anti-CdI2-type ditantalum carbide, under biaxial strain of -1.5% in the (0001) plane by LDA => energy relative to the unstrained structure 11.75 meV/atom, average of the two in-plane principal stresses (tension taken as positive) -9.601 GPa